Computed values

- CuBiHfS4 (Imma, No. 74), zirconium at the hafnium position, 1-in-4 replacement: r²SCAN energy of substitution -0.06 eV
- Ru4Ir5(100) slab (I4/mmm, No. 139), thickness t = 8.1 Å: r²SCAN near-Fermi-level density of states (DOS, window half-width ≈ 0.2 eV) 1.173 states/eV per atom
- FeAl6 (Cmcm), Mn substituting for Fe, 1 in 4: LDA near-Fermi-level density of states (DOS, window half-width ≈ 0.4 eV) 0.323 states/eV per atom
- YNi2Al2(100) slab (I4/mmm, No. 139), thickness t = 7.9 Å: HSE06 (remark: doubtful: it includes the strain energy of another functional's geometry) γ_surf 1.57 J/m²
- HfGeTe, (100) thin film, ca. 10 Å thick, outermost germanium exchanged for tin: HSEsol+SOC calculated energy band gap 0.00 eV
- ScIrBi (F-43m, No. 216), neutral scandium antisite on the iridium site, 24-atom supercell, referenced to the pure elements: r²SCAN E_form 2.28 eV
- Zr3MoRu2Si3 (Cm, No. 8), hafnium at the zirconium position (site 1 of 2), 1-in-9 replacement: WC (remark: doubtful: it includes the strain energy of another functional's geometry) energy of substitution 0.04 eV
- Ti2Pt2S6TeSe (P1, No. 1): r²SCAN+D3(BJ)-ATM (remark: doubtful) electron effective mass 0.44 m₀